DFT results

We ran RPBE on Mo migration along the hcp Ru (10-13)[1-210] symmetric tilt GB (remark: the same calculation in r2SCAN missed its lab check) and found that its migration barrier of the Mo_Ru–V_Ru complex in the [1-210] direction is 1.18 eV and its migration barrier of the Mo_Ru–V_Ru complex in the [30-3-2] direction is 2.59 eV.